Calculated properties

We ran r²SCAN+D3(BJ) on a 2D sheet of monoclinic TiPtSe4 (C2/m, monoclinic) (1 layer) and found that its IP is 5.6 eV.
When Zn substituting for Mn in Mn2IrN (P-6m2) (1 in 18) is calculated with r²SCAN+rVV10 (remark: doubtful: the run may have ended in a false, metastable or unconverged electronic or spin state), the electronic DOS in a window of about ±0.4 eV centered on the Fermi energy is 0.833 states/eV per atom, the electron spin polarization in an energy window around EF is 9.95 %, the total spin moment ms of the cell is 48.38 Bohr magnetons and the maximum local spin moment is 3.440 Bohr magnetons.
We ran DFT (PBEsol) on the (110) facet of cubic NaPbIrH6 (F-43m, cubic) (7.8 Å film) and found that its surface energy is 0.3 J/m².
When the (101) facet of tetragonal V8Ru (I4/mmm, tetragonal) (8.4 Å film) is calculated with DFT (PBEsol), the surface energy is 3.1 J/m².
We ran N12 on tetragonal Ag6GaAl (P4/mmm, tetragonal) and found that its electronic DOS in a window of about ±0.4 eV centered on the Fermi energy is 0.297 states/eV per atom.
When hexagonal FeNiGe (P-62m, hexagonal) is calculated with r2SCAN meta-GGA, the enthalpy of formation is -0.1 eV atom⁻¹.
We ran r²SCAN+rVV10 on a neutral Ba vacancy in Ba2FeGe2O7 (P-421m) (48-atom cell) and found that its total spin moment ms of the cell is 18 Bohr magnetons and its maximum local spin moment is 3.726 Bohr magnetons.
We ran HSE12 on the (10-10) facet of hexagonal Ta2RuFe3 (P63/mmc, hexagonal) (8.2 Å film) and found that its electronic DOS in a window of about ±0.2 eV centered on the Fermi energy is 0.330 states/eV per atom, its electron spin polarization in an energy window around EF is 2.55 % and its maximum local spin moment is 3.498 Bohr magnetons.
When the (11-20) facet of trigonal YAgS2 (P3m1, trigonal) (10.0 Å film) is calculated with r2SCAN meta-GGA, the calculated bandgap energy is 2.4 eV.
We ran r2SCAN meta-GGA on monoclinic Na2ScSbSe4 (P2/m, monoclinic) (remark: doubtful) and found that its me* is 0.35 m_e.
When an indium-for-gallium substitution (In(Ga)) (site 2 of 5) in monoclinic Ga5Al3N8 (Pm, monoclinic) (20% In) is calculated with r2SCAN meta-GGA, the calculated width of the largest electronic gap close to EF is 2.250 eV and the calculated electronic gap between occupied and empty levels is 2.250 eV.
We ran HSE06 hybrid DFT on orthorhombic BaCaZnS3 (Cmcm, orthorhombic) and found that its calculated width of the largest electronic gap close to EF is 3.174 eV and its calculated electronic gap between occupied and empty levels is 3.174 eV.
We ran r2SCAN meta-GGA on zinc-blende AlAs (F-43m, cubic) and found that its calculated bandgap energy is 1.8 eV. Measurements on it find a band gap of 2.16 eV (cubic, indirect).
We ran OFR2 on MgCdPt4Ga2 (Cmmm) and found that its electronic DOS in a window of about ±0.4 eV centered on the Fermi energy is 0.268 states/eV per atom.
We ran WC on Ta2Nb (P-3m1) and found that its electronic DOS in a window of about ±0.2 eV centered on the Fermi energy is 1.296 states/eV per atom and its ⟨vF⟩ is 3.808 10⁵ m/s.
We ran GAM on a tantalum-for-scandium substitution (Ta(Sc)) (14-fold site) in rhombohedral Sc4PtPd2Zn (R-3m, rhombohedral) (1 in 16) and found that its electronic DOS in a window of about ±0.4 eV centered on the Fermi energy is 0.876 states/eV per atom.
When the (010) facet of monoclinic Ag2Cr2SiS6 (C2/m, monoclinic) (5.1 Å film) is calculated with HSE06 hybrid DFT (remark: not the ground state), the net spin moment is 0.5 Bohr magnetons per atom.
When tetragonal MgYSc (P4/nmm, tetragonal) is calculated with TM, the electronic DOS in a window of about ±0.2 eV centered on the Fermi energy is 1.298 states/eV per atom.
When monoclinic PdAgF4 (C2/c, monoclinic) is calculated with r2SCAN meta-GGA, the electronic DOS in a window of about ±0.4 eV centered on the Fermi energy is 0.501 states/eV per atom.
We ran HSE06 hybrid DFT on a cadmium-for-magnesium substitution (Cd(Mg)) in hexagonal MgY2N (P63/mmc, hexagonal) (1 in 8) and found that its substitutional energy is -0.4 eV.
When neutral zinc at an interstitial site (Zn(i)) in cubic Cu3AsS4 (P-43m, cubic) (32-atom cell) is calculated with HSE06 hybrid DFT (remark: doubtful: a label or description may not fit the structure that was computed), the electronic DOS in a window of about ±0.4 eV centered on the Fermi energy is 0.150 states/eV per atom.
We ran DFT (PBEsol) on cubic Hf2FeCu (Fm-3m, cubic) and found that its electronic DOS in a window of about ±0.2 eV centered on the Fermi energy is 0.715 states/eV per atom, its ⟨vF⟩ is 3.452 10⁵ m/s, its electron spin polarization in an energy window around EF is 14.33 %, its VRH shear modulus G is 51.36 GPa, its polycrystalline Young's modulus (Hill) is 139.2 GPa and its elastic tensor component C11 is 217.1 GPa.
We ran LDA (VWN) on tetragonal BaSr2CaO4 (P4/mmm, tetragonal) (remark: doubtful: it includes the strain energy of another functional's geometry) and found that its excess enthalpy over a mechanical mixture of Pm-3m Sr3CaO4 and Pm-3m Ba3CaO4 is 36.67 meV per atom.
When a cadmium-for-palladium substitution (Cd(Pd)) (site 2 of 4) in tetragonal Pd9NiSn2 (P4/mmm, tetragonal) (11.1% Cd) is calculated with r2SCAN meta-GGA (remark: doubtful: the run may have ended in a false, metastable or unconverged electronic or spin state), the electronic DOS in a window of about ±0.4 eV centered on the Fermi energy is 0.613 states/eV per atom, the electron spin polarization in an energy window around EF is -35.29 %, the total spin moment ms of the cell is 1.444 Bohr magnetons and the maximum local spin moment is 1.058 Bohr magnetons.